{"formula": "TiAuAl", "sg": "Immm", "xc": "rSCAN", "formation energy per atom [eV/atom]": -0.51}
{"formula": "Ag2CdMg", "sg": "Fm-3m", "xc": "LAK", "calculated band gap [eV]": 0.00}
{"formula": "La5Au", "sg": "P4/mmm", "xc": "DFT-PBEsol", "electronic DOS in a window of about ±0.4 eV centered on the Fermi energy [states/eV per atom]": 1.346}
{"formula": "NiCoFe3", "sg": "Cmcm", "xc": "DFT-r2SCAN", "cell volume per atom [A^3/atom]": 11.4}